With PBEsol, we obtain for Ba2AlPbS6 [P4/mmm] a calculated E_gap of 0.0 eV. Calculations on CrRh4 [I4/m] with LDA yield a calculated E_gap of 0.0 eV. With HSE06, we obtain for α-TiAu (under biaxial strain of +2% in the (001) plane) a calculated E_gap of 0.0 eV. With HSE06, we obtain for CsVN2 [Fd-3m] ([110] axis strained uniaxially by -1%) a calculated E_gap of 1.3 eV. With HSE06, we obtain for MnBeZn2S4 [I-42m] a calculated E_gap of 3.3 eV. Calculations on rock-salt yttrium nitride (under biaxial strain of -1.6% in the (110) plane) with QSGW yield a calculated E_gap of 1.2 eV. Experimentally, unstrained YN (Fm-3m) has a band gap of 1.5 eV. Calculations on In7NAs6 [R3m] (-0.8% biaxial strain in the (0001) plane) with HSE06 yield a calculated E_gap of 0.0 eV. Calculations on zinc oxide (ZnO) [R3m] with vdW-DF-cx yield a calculated E_gap of 0.9 eV. Measurements on ZnO (phase not stated) find a band gap of 3.37 eV (direct, bulk, approximate).